{"compound": "hexagonal Tl5Ca3Cl12", "space_group": "P-62m", "method": "r2SCAN+rVV10", "computed bandgap [eV]": 0.00}
{"compound": "Ni3SiB", "space_group": "C2/m", "method": "DFT (r2SCAN)", "computed bandgap [eV]": 0.00}
{"compound": "orthorhombic Ba6MgPd", "space_group": "Amm2", "method": "DFT (r2SCAN)", "remark": "metallic, and in good metals electrons carry most of the heat", "B/G": 2.05, "longitudinal elastic wave velocity (vl) [km/s]": 2.14, "transverse wave speed cT [km/s]": 1.16, "mean sound velocity vm [km/s]": 1.30, "ΘD [K]": 103, "minimum lattice thermal conductivity κ_min [W/m·K]": 0.18}
{"compound": "Ag3O2(CO3)2", "space_group": "P21/c", "method": "hybrid DFT (HSE06)", "computed bandgap [eV]": 0.93}
{"compound": "rhombohedral LiCr2AsO6", "space_group": "R3", "method": "hybrid DFT (HSE06)", "computed bandgap [eV]": 4.23}
{"compound": "Ho2Ni3B6", "space_group": "Cmmm", "method": "DFT (r2SCAN)", "bulk modulus K [GPa]": 201}
{"compound": "cubic WMnFe4", "space_group": "F-43m", "method": "DFT (r2SCAN)", "mean net atomic charge of W from Bader analysis [e]": 0.21, "mean net atomic charge of Mn from Bader analysis [e]": 0.52, "mean net atomic charge of Fe from Bader analysis [e]": -0.18}
{"compound": "monoclinic C9H10BF3N3P", "space_group": "P2_1", "method": "r2SCAN+rVV10", "C–H nearest-neighbor distance [Å]": 1.08, "NN N–N separation [Å]": 1.30, "C–N nearest-neighbor distance [Å]": 1.35, "NN C–C separation [Å]": 1.39, "B–F nearest-neighbor distance [Å]": 1.40, "P–N nearest-neighbor distance [Å]": 1.71}
{"compound": "monoclinic BiGaRh2S6", "space_group": "P2_1/m", "method": "DFT (r2SCAN)", "mean net atomic charge of Bi from Bader analysis [e]": 1.32, "mean net atomic charge of Ga from Bader analysis [e]": 1.29, "mean net atomic charge of Rh from Bader analysis [e]": 0.62, "mean net atomic charge of S from Bader analysis [e]": -0.64}
{"compound": "ScCo4Ru", "space_group": "F-43m", "method": "DFT (r2SCAN)", "ε″ (interband, 3 eV)": 20, "ε″ (interband, 5 eV)": 8.4}
{"compound": "tetragonal YInV2O8", "space_group": "I-4m2", "method": "DFT (r2SCAN)", "EFG tensor eigenvalue Vzz for Y [×10²¹ V/m²]": 8.71, "EFG asymmetry (Y)": 0.00, "EFG tensor eigenvalue Vzz for In [×10²¹ V/m²]": 6.56, "EFG asymmetry (In)": 0.00, "absolute value of eQV_zz/h at the indium nucleus [MHz]": 122, "highest nuclear quadrupole resonance frequency of indium [MHz]": 20.4}
{"compound": "monoclinic Mg2NiWO6", "space_group": "P2_1/c", "method": "r2SCAN+U", "DOS effective mass md* of the conduction band [mₑ]": 6.5, "effective density of states in the conduction band at 300 K [cm^-3]": 4.1e+20, "CB1–CB2 separation within the CBM spin channel [eV]": 0.00, "effective mass of a hole (m*h) [mₑ]": 4.0, "valence-band density-of-states effective mass [mₑ]": 6.2, "effective density of states for holes at T = 300 K [cm^-3]": 3.8e+20}
{"compound": "monoclinic La2RuGa2", "space_group": "C2/m", "system": "Ru-99 Moessbauer spectrometry", "method": "DFT (r2SCAN)", "Ru Mössbauer isomer shift with respect to ruthenium metal [mm/s]": -0.36, "nuclear quadrupole coupling constant of ruthenium [mm/s]": 0.27, "EFG tensor eigenvalue Vzz for Ru [×10²¹ V/m²]": 3.50, "EFG asymmetry (Ru)": 0.19}
{"compound": "monoclinic FrNiNbO2F4", "space_group": "C2", "method": "r2SCAN+U", "mean net atomic charge of Fr from Bader analysis [e]": 0.95, "mean net atomic charge of Ni from Bader analysis [e]": 1.50, "mean net atomic charge of Nb from Bader analysis [e]": 2.93, "mean net atomic charge of O from Bader analysis [e]": -1.15, "mean net atomic charge of F from Bader analysis [e]": -0.77}
{"compound": "orthorhombic BaSrMnTe3", "space_group": "Pnma", "method": "r2SCAN+rVV10", "energy above the hull (EAH) [meV/atom]": 23, "cohesive energy (E_coh) [eV atom⁻¹]": 4.08, "ρ [g/cm^3]": 5.30, "DFT+SOC formation energy [eV atom⁻¹]": -1.552}
{"compound": "cubic Ca6InO8", "space_group": "Fm-3m", "method": "DFT (r2SCAN)", "formation energy [eV atom⁻¹]": -2.81}
{"compound": "rhombohedral LaGaF", "space_group": "R-3m", "method": "hybrid DFT (HSE06)", "computed bandgap [eV]": 0.51}
{"compound": "tetragonal LaAg6Al2", "space_group": "P4/mmm", "method": "DFT (r2SCAN)", "⟨V_Bader⟩(La) [Å³]": 23.7, "⟨V_Bader⟩(Ag) [Å³]": 20.5, "⟨V_Bader⟩(Al) [Å³]": 15.1}
{"compound": "rhombohedral Cs3NaCe3Te8", "space_group": "R-3m", "method": "r2SCAN+rVV10", "Ce–Te nearest-neighbor distance [Å]": 3.06, "Na–Te nearest-neighbor distance [Å]": 3.26, "Cs–Te nearest-neighbor distance [Å]": 3.77}
{"compound": "tetragonal V4Cr3Ga", "space_group": "P4/mmm", "method": "r2SCAN+SOC", "MAE/V [MJ/m³]": 0.045, "E_MAE [meV per magnetic atom]": 0.0042}
{"compound": "HfSnO4", "space_group": "I41md", "system": "119Sn Mössbauer spectrum", "method": "DFT (r2SCAN)", "δ(Sn) relative to CaSnO3 or SnO2 [mm/s]": 0.04, "QS(Sn) [mm/s]": -0.33, "EFG tensor eigenvalue Vzz for Sn [×10²¹ V/m²]": 3.81, "EFG asymmetry (Sn)": 0.60}
{"compound": "PrTl3", "space_group": "Pm-3m", "method": "DFT (r2SCAN)", "density of states at the Fermi energy including spin-orbit interaction [per eV per atom]": 0.59}
{"compound": "monoclinic CuMnInSe3", "space_group": "Cm", "method": "r2SCAN+rVV10", "electron effective mass m* [mₑ]": 0.17}
{"compound": "Ta5Co4P4", "space_group": "I4/m", "method": "DFT (r2SCAN)", "elastic constant C11 [GPa]": 418, "elastic constant C12 [GPa]": 147, "elastic constant C13 [GPa]": 175, "elastic constant C33 [GPa]": 404, "elastic constant C44 [GPa]": 144, "elastic constant C66 [GPa]": 124}
{"compound": "Cs2Se", "space_group": "Fdd2", "method": "r2SCAN+rVV10", "ρ [g/cm^3]": 4.14, "experimental value": "Cs2Se (phase not stated): density 4.39 g/cm³ (pycnometric)"}
{"compound": "Ti12IrIn3", "space_group": "P4/mmm", "method": "DFT (r2SCAN)", "computed band gap with SOC [eV]": 0.00}
{"compound": "AgIn2PSe2", "space_group": "I-4m2", "method": "r2SCAN+rVV10", "electron effective mass m* [mₑ]": 0.07}
{"compound": "NiPdCuSn", "space_group": "F-43m", "method": "DFT (r2SCAN)", "density of states at the Fermi level [per eV per atom]": 0.44}
{"compound": "CaGa2Sb2", "space_group": "R-3m", "method": "r2SCAN+rVV10", "EFG tensor eigenvalue Vzz for Ca [×10²¹ V/m²]": 0.61, "EFG asymmetry (Ca)": 0.00, "absolute value of eQV_zz/h at the calcium nucleus [MHz]": 0.599, "highest nuclear quadrupole resonance frequency of calcium [MHz]": 0.128, "EFG tensor eigenvalue Vzz for Ga [×10²¹ V/m²]": -5.50, "EFG asymmetry (Ga)": 0.00}
{"compound": "alpha-FeC2O4·2H2O", "method": "r2SCAN+U+rVV10", "energy above the hull (EAH) [meV/atom]": 40, "ρ [g/cm^3]": 2.52}
{"compound": "orthorhombic PuOsB4", "space_group": "Pbam", "method": "DFT (r2SCAN)", "shear modulus [GPa]": 200, "elastic modulus [GPa]": 470, "transverse contraction ratio": 0.18, "ρ [g/cm^3]": 12.8, "bulk modulus (K) [GPa]": 243, "Ranganathan–Ostoja-Starzewski anisotropy index": 0.06}
{"compound": "monoclinic Y2Si", "space_group": "C2/m", "method": "DFT (r2SCAN)", "volume scaling exponent of the magnetic moment": -0.32, "bulk modulus (K) [GPa]": 61.3}